Computed values

When InGaAl2O6 (R3) (R3 order with 62% unlike pairs) is calculated with DFT-PBEsol, the energy per atom referenced to the R3-ordered phase with 25% unlike pairs is 7.362 meV/atom.